Simulation summary

Q: What does r2SCAN+D3(BJ)-ATM give for ScIn3S6 (P21/m)?
A: The ΔEf is -1.13 eV per atom.

Task: estimate the hybrid DFT (HSE06) result for La4Pt4MgIn (P4/m) (remark: doubtful: it includes the strain energy of another functional's geometry).
Answer: ΔEf -1.13 eV per atom

Task: estimate the BEEF-vdW result for NbRuP (No. 62) (remark: doubtful: it includes the strain energy of another functional's geometry).
Answer: ΔEf -0.85 eV per atom

Task: estimate the rev-vdW-DF2 result for Co₂AgCu₃ (No. 156) (remark: doubtful: it includes the strain energy of another functional's geometry).
Answer: ΔEf 0.14 eV per atom

Task: estimate the vdW-DF-cx result for Ti₂NbIn (No. 225) (remark: doubtful: it includes the strain energy of another functional's geometry).
Answer: ΔEf -0.13 eV per atom

Task: estimate the DFT (LDA) result for Ni9Si2Sb (P4/mmm).
Answer: ΔEf -0.36 eV per atom

Q: What does hybrid DFT (HSE06) give for In₃Ga₂P₃Sb₂ (No. 8)?
A: The ΔEf is -0.28 eV per atom.

Q: What does hybrid DFT (HSE06) give for Ta₃WMn₂ (No. 123) (remark: doubtful: it includes the strain energy of another functional's geometry)?
A: The ΔEf is 0.27 eV per atom.

Task: estimate the PET-OMat-S+D3(BJ) (machine-learned potential) result for TlCl₂Br (No. 8).
Answer: ΔEf -0.90 eV per atom

Q: What does DFT-PBEsol give for RhAl3 (P63/mmc)?
A: The ΔEf is -0.64 eV per atom.

Task: estimate the HSE06+D3(BJ) result for an isolated sheet of Hf₃Ti₂S₅Se₅ (No. 8) (1-layer slab) (remark: doubtful: it includes the strain energy of another functional's geometry).
Answer: ΔEf -1.43 eV per atom

Q: What does DFT-PBEsol give for Sc2Ni6B (Fm-3m)?
A: The ΔEf is -0.53 eV per atom.

Task: estimate the optB88-vdW result for BaMg₂Ag₂Ga₂ (No. 166) (remark: doubtful: it includes the strain energy of another functional's geometry).
Answer: ΔEf -0.28 eV per atom

Task: estimate the r2SCAN+rVV10 result for La2W2O9 (P-1) (remark: doubtful: it includes the strain energy of another functional's geometry).
Answer: ΔEf -3.08 eV per atom
In experiments on it, the formation enthalpy is -3707 kJ/mol.

Task: estimate the r2SCAN+rVV10 result for TiVInC (No. 186).
Answer: ΔEf -0.65 eV per atom

Task: estimate the OFR2 result for Ba₂SrRuO₅ (No. 71) (remark: doubtful: it includes the strain energy of another functional's geometry).
Answer: ΔEf -2.25 eV per atom

Q: What does DFT (LDA) give for In₂Ga₂PSb₃ (No. 38) (remark: doubtful: it includes the strain energy of another functional's geometry)?
A: The ΔEf is -0.10 eV per atom.

Q: What does DFT-PBEsol give for cubic Y2O3 (Ia-3)?
A: The ΔEf is -3.66 eV per atom.
Experiment gives it a formation enthalpy of -1905.3 kJ/mol (298 K).

Task: estimate the DFT (LDA) result for In₂GaSb₃ (No. 44) (remark: doubtful: it includes the strain energy of another functional's geometry).
Answer: ΔEf -0.10 eV per atom

Task: estimate the optB88-vdW result for ZrTi₂Nb₂N₅ (No. 107) (remark: doubtful: it includes the strain energy of another functional's geometry).
Answer: ΔEf -1.66 eV per atom

Task: estimate the DFT-PBEsol result for Zr₄Ti₄Cu₃Ag (No. 107).
Answer: ΔEf -0.06 eV per atom

Task: estimate the r2SCAN+rVV10 result for a sheet of GeSe (R-3m) (1 layer).
Answer: ΔEf -0.07 eV per atom

Task: estimate the vdW-DF3-opt1 result for VPd₂Cu (No. 123).
Answer: ΔEf -0.20 eV per atom

Q: What does hybrid DFT (HSE06) give for HfTa2Ge2 (P4/mbm)?
A: The ΔEf is -0.53 eV per atom.